1. gaseous WHEt5, name: pentaethylhydridotungsten: ωB97X-D3(BJ) E_ZPE 9.181 eV
2. gaseous PdH(hfac)⁻, doublet, anion of: (hexafluoroacetylacetonato)hydridopalladium: ωB97X-D3(BJ) E_ZPE 1.971 eV
3. gaseous Cr(C2H4)(CO)4⁻, doublet, anion of: tetracarbonyl(ethylene)chromium: ωB97X-D3(BJ) E_ZPE 2.369 eV
4. gaseous ScCl3(NMe3)⁺, doublet, in loosely held pieces, cation of: trichloro(trimethylamine)scandium: ωB97X-D3(BJ) E_ZPE 3.389 eV
5. gaseous CoF(iPr-amd)⁺, quintet, cation of: (N,N'-diisopropylacetamidinato)fluorocobalt: ωB97X-D3(BJ) (remark: a ground state's spin is unsure) E_ZPE 6.719 eV
6. gaseous LaH(iPr)2, name: hydridodiisopropyllanthanum: ωB97X-D3(BJ) E_ZPE 5.081 eV
7. gaseous P(NEtMe)2(OH)⁺, doublet, cation of: bis(ethylmethylamino)(hydroxy)phosphine: ωB97X-D3(BJ) E_ZPE 6.545 eV
8. gaseous Sb(NEtMe)2(OH), name: bis(ethylmethylamido)(hydroxo)antimony: ωB97X-D3(BJ) E_ZPE 6.411 eV
9. gaseous Mo(acac)3, name: tris(acetylacetonato)molybdenum: ωB97X-D3(BJ) E_ZPE 9.309 eV
10. gaseous Hf(iPr)(NMe2)3⁺, doublet, cation of: tris(dimethylamido)(isopropyl)hafnium: ωB97X-D3(BJ) E_ZPE 9.216 eV
11. gaseous VCl3(OSiMe3), name: trichloro(trimethylsiloxo)vanadium: ωB97X-D3(BJ) E_ZPE 3.290 eV
12. gaseous Cr(C6H6), name: (benzene)chromium: ωB97X-D3(BJ) E_ZPE 2.784 eV
13. gaseous SiMe3(hfac)⁻, doublet, anion of: (hexafluoroacetylacetonato)trimethylsilane: ωB97X-D3(BJ) E_ZPE 4.805 eV